Calculated properties

Task: estimate the r2SCAN-D4/SMD//B3LYP-D4 result for the aqueous oxidation of the Si-H bond of SiH(NH2)2-H (a cluster model of hydrogen-rich nitride or polysilazane) by HO2⁻ (3 further explicit waters, etchant at 1 mol/L, an alternative to the lowest path found, multistep oxidation) (remark: this method missed its lab check).
Answer: Gibbs energy barrier at 25 °C (largest rise from the reactants or any minimum reached first) 41.8 kJ/mol

Task: estimate the LC-ωPBE-D3(BJ)/SMD//B3LYP-D4 result for the reaction Ge(OH)3-OH + H2O (Ge–O cleavage, aq) (associative reaction in pure water with 3 more waters included explicitly, alternative to the lowest route found) (remark: this method missed its lab check).
Answer: Gibbs energy barrier at 25 °C (largest rise from the reactants or any minimum reached first) 64.5 kJ/mol

Task: estimate the r2SCAN-D4/SMD//B3LYP-D4 result for the aqueous oxidation of the Si-Si bond of Si(SiH3)(OH)2-SiH3 (a cluster model of silicon) by HO2⁻ (1 further explicit water, etchant at 1 mol/L, an alternative to the lowest path found, multistep oxidation) (remark: this method missed its lab check; with so few waters the barrier may be far off).
Answer: Gibbs energy barrier at 25 °C (largest rise from the reactants or any minimum reached first) 31.1 kJ/mol

Q: What does PBE0-D3(BJ)/SMD//B3LYP-D4 give for Si–Si bond oxidation by H2SO5 in water at a Si(OH)2-Si edge site of the H-capped Si10 cage cluster modeling Si(100) (microsolvated by 3 additional waters, 1 M etchant with its components preassociated, oxidation via a stepwise route) (remark: this method missed its lab check)?
A: The Gibbs energy barrier at 25 °C (largest rise from the reactants or any minimum reached first) is 71.7 kJ/mol and the log10 of the Eyring rate per bond in s⁻¹ (25 °C, 1 mol/L of preassociated etchant) is 0.2.

Q: What does PBE0-D3(BJ)/SMD//B3LYP-D4 give for the cleavage of the Mo–O bond by HF in water for the MoO2(OH)-OMoO2OH cluster model of MoO3 (6 additional explicit waters, etchant concentration 1 mol L⁻¹, via initial coordination of the entering ligand to the metal, not the lowest route located) (remark: this method missed its lab check; the metal has fewer neighbors than in many solids, so may react far more easily than its film; the metal may hold too few waters; ωB97M-V's barriers on metals are below measured ones; forms with a further bridge, which can be much lower, were left out)?
A: The Gibbs energy barrier at 25 °C (largest rise from the reactants or any minimum reached first) is 38.9 kJ/mol.

Q: What does PBE0-D3(BJ)/SMD//B3LYP-D4 give for the aqueous oxidation of the Si-Sb bond of SiF3-SbH2 (a cluster model of antimony-doped silicon) by H2O2 (3 further explicit waters, etchant at 1 mol/L, multistep oxidation) (remark: this method missed its lab check)?
A: The Gibbs energy barrier at 25 °C (largest rise from the reactants or any minimum reached first) is 42.9 kJ/mol and the log10 of the Eyring rate per bond in s⁻¹ (25 °C, 1 mol/L of etchant) is 5.3.

Q: What does r2SCAN-D4/SMD//B3LYP-D4 give for HF2⁻ attack on a Ge(SiH3)(OH)F-SiH3 cluster representing SiGe with Ge–Si bond rupture in aqueous medium (explicit solvation by 3 further H2O, 1 mol dm⁻³ etchant, by an associative mechanism) (remark: this method missed its lab check; ωB97M-V's barriers for Ge and SiGe are far above those from measured etch rates)?
A: The Gibbs energy barrier at 25 °C (largest rise from the reactants or any minimum reached first) is 129.7 kJ/mol and the log10 of the Eyring rate per bond in s⁻¹ (25 °C, 1 mol/L of etchant) is -9.9.

Task: estimate the LC-ωPBE-D3(BJ)/SMD//B3LYP-D4 result for OH⁻ attack on a Si(OH)F2-OSiH3 cluster representing SiO2 with Si–O bond rupture in aqueous medium (explicit solvation by 2 further H2O, 1 mol dm⁻³ etchant, by an associative mechanism) (remark: this method missed its lab check).
Answer: Gibbs energy barrier at 25 °C (largest rise from the reactants or any minimum reached first) 55.8 kJ/mol and log10 of the Eyring rate per bond in s⁻¹ (25 °C, 1 mol/L of etchant) 3.0

Q: What does ωB97M-V/SMD//B3LYP-D4 give for the cleavage of the Si–N bond in the cluster model Si(OSiH3)(NH2)2–NHSiH3 of silicon oxynitride by HF2⁻ and NH4⁺ in water (associative reaction path, 1 M etchant as a preformed complex, 3 added explicit waters) (remark: this method missed its lab check; probably overstates the barrier, as another protonated group would leave first; another path, with a much lower barrier, may be taken instead; ωB97M-V's Si-N barriers are far below those from measured etch rates)?
A: The Gibbs energy barrier at 25 °C (largest rise from the reactants or any minimum reached first) is 52.8 kJ/mol and the log10 of the Eyring rate per bond in s⁻¹ (25 °C, 1 mol/L of preassociated etchant) is 3.5.

Q: What does r2SCAN-D4/SMD//B3LYP-D4 give for wet-etch cleavage of the Ge–O bond of Ge(GeH3)(OH)2–OGeH3 (Ge native-oxide cluster model) by H3PO4(aq) (explicit solvation by 3 further H2O, 1 mol dm⁻³ etchant, by an associative mechanism) (remark: this method missed its lab check)?
A: The Gibbs energy barrier at 25 °C (largest rise from the reactants or any minimum reached first) is 41.1 kJ/mol and the log10 of the Eyring rate per bond in s⁻¹ (25 °C, 1 mol/L of etchant) is 5.6.

Task: estimate the DLPNO-CCSD(T)/CBS//B3LYP-D4 plus ωB97M-V/SMD solvation result for low-k OSG Si-C scission by 2 HF (aqueous, cluster model Si(OH)F2-CH3) (3 extra explicit water molecules, etchant 1 M with components pre-complexed, second non-lowest alternative, associative route) (remark: this method missed its lab check).
Answer: Gibbs energy barrier at 25 °C (largest rise from the reactants or any minimum reached first) 159.5 kJ/mol

Task: estimate the DLPNO-CCSD(T)/CBS//B3LYP-D4 plus ωB97M-V/SMD solvation result for the aqueous cleavage of the Si-O bond of Si(OH)3-OH by F⁻ (1 further explicit water, etchant at 1 mol/L, associative path) (remark: this method missed its lab check; with so few waters the barrier may be far off).
Answer: Gibbs energy barrier at 25 °C (largest rise from the reactants or any minimum reached first) 56.8 kJ/mol and log10 of the Eyring rate per bond in s⁻¹ (25 °C, 1 mol/L of etchant) 2.8

Task: estimate the LC-ωPBE-D3(BJ)/SMD//B3LYP-D4 result for the Ge-Ge bond-breaking step in germanium etching by aqueous F⁻ (cluster model GeH2(GeH3)-GeH3) (explicit solvation by 2 extra waters, 1 molar etchant, direct channel, not via an adduct) (remark: this method missed its lab check; ωB97M-V's barriers for Ge and SiGe are far above those from measured etch rates).
Answer: Gibbs energy barrier at 25 °C (largest rise from the reactants or any minimum reached first) 155.8 kJ/mol and log10 of the Eyring rate per bond in s⁻¹ (25 °C, 1 mol/L of etchant) -14.5

Q: What does PBE0-D3(BJ)/SMD//B3LYP-D4 give for the bond-cleaving attack of water, assisted by NH3, on the Si–O bond of the SiON cluster model Si(NH2)(OH)2-OSiH3 in the aqueous phase (associative alternative to the lowest reaction path identified, at 1 M etchant with 3 more explicit waters) (remark: this method missed its lab check)?
A: The Gibbs energy barrier at 25 °C (largest rise from the reactants or any minimum reached first) is 55.8 kJ/mol.

Task: estimate the LC-ωPBE-D3(BJ)/SMD//B3LYP-D4 result for the aqueous cleavage of the Ga-O bond of Ga(OH)2(H2O)-OZn(OH)(H2O)2 (a cluster model of an oxide of In, Ga, Zn or Sn, such as IGZO or ITO) by water (hydrolysis in pure H₂O, 3 explicit waters in addition to the reactants) (remark: this method missed its lab check; the metal has fewer neighbors than in many solids, so may react far more easily than its film; the metal may hold too few waters; ωB97M-V's barriers on metals are below measured ones; forms with a further bridge, which can be much lower, were left out).
Answer: Gibbs energy barrier at 25 °C (largest rise from the reactants or any minimum reached first) 39.2 kJ/mol and log10 of the Eyring rate per bond in s⁻¹ (25 °C, in pure water) 5.9

Q: What does ωB97M-V/C-PCM//B3LYP-D4 give for cleavage of Si-O in Si(C6H5)(OH)2-OSiH3 by the HF/H3O⁺ pair in water, Si(C6H5)(OH)2-OSiH3 being a cluster model of either a low-k film or a silane monolayer (extra explicit H2O: 3, etchant: 1 mol/L, preassociated, mechanism: associative, path: alternative to lowest found) (remark: this method missed its lab check)?
A: The Gibbs energy barrier at 25 °C (largest rise from the reactants or any minimum reached first) is 73.2 kJ/mol.

Task: estimate the ωB97M-V/SMD//B3LYP-D4 result for the aqueous cleavage of the Si-H bond of Si(SiH3)2F-H (a cluster model of silicon) by water (helped by NH3) (3 further explicit waters, etchant at 1 mol/L, associative path) (remark: this method missed its lab check).
Answer: Gibbs energy barrier at 25 °C (largest rise from the reactants or any minimum reached first) 55.0 kJ/mol, log10 of the Eyring rate per bond in s⁻¹ (25 °C, 1 mol/L of etchant) 3.2 and log10 of the second-order Eyring rate constant per bond in L mol⁻¹ s⁻¹ (25 °C, dilute limit) 3.2

Q: What does PBE0-D3(BJ)/SMD//B3LYP-D4 give for the cleavage of the Ge–O bond by H3PO4 in water for the GeCl(OH)2-OGeH3 cluster model of GeO2 (explicit solvation by 3 further H2O, 1 mol dm⁻³ etchant, by an associative mechanism) (remark: this method missed its lab check)?
A: The Gibbs energy barrier at 25 °C (largest rise from the reactants or any minimum reached first) is 25.2 kJ/mol and the log10 of the Eyring rate per bond in s⁻¹ (25 °C, 1 mol/L of etchant) is 8.4.

Task: estimate the DLPNO-CCSD(T)/CBS//B3LYP-D4 plus ωB97M-V/SMD solvation result for F⁻-assisted H2O2 oxidation of the Ge–H bond in GeH3-H in water (+3 explicit H2O, [preassociated etchant] = 1 M, one-step oxidation) (remark: this method missed its lab check; another saddle is lower in this method; ωB97M-V's barriers for Ge and SiGe are far above those from measured etch rates).
Answer: Gibbs energy barrier at 25 °C (largest rise from the reactants or any minimum reached first) 165.0 kJ/mol and log10 of the Eyring rate per bond in s⁻¹ (25 °C, 1 mol/L of preassociated etchant) -16.1

Task: estimate the r2SCAN-D4/SMD//B3LYP-D4 result for Si–Si bond oxidation by H2O2 in the presence of HF in water (SiHF2-SiH3 cluster model of Si) (microsolvated by 3 additional waters, 1 M etchant with its components preassociated, oxidation via a stepwise route) (remark: this method missed its lab check).
Answer: Gibbs energy barrier at 25 °C (largest rise from the reactants or any minimum reached first) 25.2 kJ/mol and log10 of the Eyring rate per bond in s⁻¹ (25 °C, 1 mol/L of preassociated etchant) 8.4

Task: estimate the r2SCAN-D4/SMD//B3LYP-D4 result for the breaking of the Si-N bond in a cluster model of SiCN, SiF3-N(CH3)SiH3, by HF with H3O⁺ participation in the aqueous phase (extra explicit H2O: 3, etchant: 1 mol/L, preassociated, mechanism: associative, path: alternative to lowest found) (remark: this method missed its lab check; rough, as a constrained structure stands in for a saddle; ωB97M-V's Si-N barriers are far below those from measured etch rates).
Answer: Gibbs energy barrier at 25 °C (largest rise from the reactants or any minimum reached first) 53.5 kJ/mol

Q: What does PBE0-D3(BJ)/SMD//B3LYP-D4 give for the aqueous cleavage of the Ga-O bond of GaCl2(H2O)-OGa(OH)2(H2O) (a cluster model of Ga2O3) by H2O2 (keeping its O-O bond) (3 further explicit waters, etchant at 1 mol/L, a path on which the metal first binds the new group) (remark: this method missed its lab check; the metal has fewer neighbors than in many solids, so may react far more easily than its film; the metal may hold too few waters; ωB97M-V's barriers on metals are below measured ones; forms with a further bridge, which can be much lower, were left out)?
A: The Gibbs energy barrier at 25 °C (largest rise from the reactants or any minimum reached first) is 47.7 kJ/mol and the log10 of the Eyring rate per bond in s⁻¹ (25 °C, 1 mol/L of etchant) is 4.4.

Task: estimate the ωB97M-V/SMD//B3LYP-D4 result for the aqueous cleavage of the Si-O bond of SiF-O at a corner of the cube Si8O12, whose other corners bear H (a cluster model of SiO2) by HF (explicit solvation by 3 further H2O, 1 mol dm⁻³ etchant, by an associative mechanism) (remark: this method missed its lab check).
Answer: Gibbs energy barrier at 25 °C (largest rise from the reactants or any minimum reached first) 64.3 kJ/mol, log10 of the Eyring rate per bond in s⁻¹ (25 °C, 1 mol/L of etchant) 1.5 and log10 of the second-order Eyring rate constant per bond in L mol⁻¹ s⁻¹ (25 °C, dilute limit) 1.5

Task: estimate the ωB97M-V/SMD//B3LYP-D4 result for the aqueous cleavage of the Si-N bond of SiF3-N(SiH3)2 (a cluster model of silicon nitride) by HF with acetic acid (3 further explicit waters, etchant at 1 mol/L, its parts already together, associative path) (remark: this method missed its lab check; another of the molecules may react from a side branch more easily; ωB97M-V's Si-N barriers are far below those from measured etch rates).
Answer: Gibbs energy barrier at 25 °C (largest rise from the reactants or any minimum reached first) 30.5 kJ/mol and log10 of the Eyring rate per bond in s⁻¹ (25 °C, 1 mol/L of preassociated etchant) 7.5